Li6CSe in P-6m2 by PBEsol => density of states within about 0.2 eV of the Fermi energy 0.106 states/eV per atom
In₄Sb₃Bi in Pmm2 by PBEsol => length of lattice vector a 4.651 Å, b 9.320 Å, unit-cell edge length c 6.547 Å, calculated density 6.048 g/cm^3, mean distance to the closest neighbouring atom 2.835 Å, shortest Sb–neighbor distance in the first coordination shell 2.822 Å
Pb₂HfNbO₆ in P4/mmm, +0.75% isotropic strain within the (100) plane by PBE => E(ε) − E(0) 1.657 meV atom⁻¹, average in-plane normal stress (+ tensile, − compressive) 2.468 GPa
R8 Ge in R3̄, -2.25% isotropic strain within the (112̄0) plane by PBE => density of states within about 0.2 eV of the Fermi energy 0.126 states/eV per atom
Ba₂ZnMoO₆ in Fm3̄m by PBE => ε(0) 49
2H-Si, uniaxial strain ∥ [11̄00]: -1.2% by modified Tersoff (force field) => E(ε) − E(0) 1.562 meV atom⁻¹, tension-positive uniaxial stress -2.070 GPa
Cu₂WS₄, two-dimensional (2D) nanosheet, strained +2% along both in-plane axes by r2SCAN => mean distance to the closest neighbouring atom 2.262 Å, thickness excluding van der Waals radii 2.534 Å, shortest W–neighbor distance in the first coordination shell 2.233 Å, maximum first-shell W–neighbour separation r_max 2.233 Å
InGaAl₆N₈ in Pm, +2.4% axial strain along [010] at fixed cross-section by PBEsol => mean distance to the closest neighbouring atom 1.919 Å, shortest N–neighbor distance in the first coordination shell 1.847 Å, maximum first-shell N–neighbour separation r_max 2.151 Å